Computed values

MnP-type ZrTe in No. 62 was studied in r2SCAN, where its unscreened plasma energy of free electrons equals 2.01 eV, its least unscreened plasma energy over polarisations equals 1.66 eV, its lowest plasmon equals 17.81 eV, its sunlight absorbed by an opaque piece equals 54 %, its daylight through a 10 nm film equals 33 % and its width of hyperbolic range equals 0.00 eV. Ac(OH)S in P3m1 was studied in r2SCAN shifted to the HSE06 gap, where its refractive index at 589 nm (across c) equals 2.30 and its refractive index at 589 nm (along c) equals 2.23. CaAu2AlSi in No. 119 was studied in r2SCAN, where its states at the Fermi level per eV per atom of its element (Ca 3d) equals 0.34, its states at the Fermi level per eV per atom of its element (Au 5d) equals 0.097, its states at the Fermi level per eV per atom of its element (Al 3p) equals 0.35 and its states at the Fermi level per eV per atom of its element (Si 3p) equals 0.45. ZrN2I4 in No. 2 was studied in r2SCAN+rVV10, where its volume equals 35 Å³ per atom. BaGa2Cl8 in No. 13 was studied in r2SCAN, where its r2SCAN gap without the coupling equals 5.02 eV. Within r2SCAN+rVV10, C26H22Br2N2O2 in No. 2 is found to have an electrons per atom (filled shells, C 2p) of 2.8, a band centre from the valence band top (filled shells, C 2p) of -5.23 eV, an electrons per atom (filled shells, H 1s) of 0.6, a band centre from the valence band top (filled shells, H 1s) of -6.03 eV, an electrons per atom (filled shells, O 2p) of 4.6 and a band centre from the valence band top (filled shells, O 2p) of -5.01 eV. NaCaHoH6 in No. 174 was studied in r2SCAN (remark: 4f levels left out), where its energy above hull equals 0.0 meV/atom and its density equals 3.87 g/cm³. Within r2SCAN, KCr3Se3 in No. 176 is found to have a mean spins with what they induce (Cr) of 3.48 μB. Tl3Y2BiSe6 in No. 12 was studied in r2SCAN+rVV10, where its energy above hull equals 2 meV/atom, its cohesive energy equals 4.11 eV/atom, its density equals 7.05 g/cm³ and its formation energy with spin-orbit coupling equals -1.176 eV/atom. CsZnCrCl6 in No. 149 was studied in r2SCAN+U+rVV10, where its distance to the next valence band of its spin equals 0.02 eV. CaMg2In in No. 216 was studied in r2SCAN, where its mean Bader charge (Ca) equals 1.21 e, its mean Bader charge (Mg) equals 0.60 e and its mean Bader charge (In) equals -2.42 e. KYCuBr5 in No. 15 was studied in r2SCAN+rVV10, where its volume equals 32 Å³ per atom. Within r2SCAN+rVV10, C20H17O2P in No. 9 is found to have a mean electron effective mass of 4.90 electron masses. AgMnBrCl6 in No. 5 was studied in HSE06, where its sizes of the largest moments within atomic spheres (Mn) equals 3.75 μB, its sizes of the largest moments within atomic spheres (Ag) equals 0.40 μB and its sizes of the largest moments within atomic spheres (Cl) equals 0.17 μB. Within r2SCAN, HfRhZnAl in F-43m is found to have a colour CIELAB (L*) of 71, a colour CIELAB (a*) of 6, a colour CIELAB (b*) of -3 and a colour CIELAB (C*) of 7. Ca2CoPt4Ge3 in No. 115 was studied in r2SCAN, where its plasma frequency equals 3.35 eV, its rms Fermi velocity equals 3.69 ×10⁵ m/s, its resistivity times mean free path equals 17.4 ×10⁻¹⁶ Ω m², its lowest plasma frequency equals 1.94 eV, its highest plasma frequency equals 3.87 eV and its resistivity times mean free path along best axis equals 12.9 ×10⁻¹⁶ Ω m².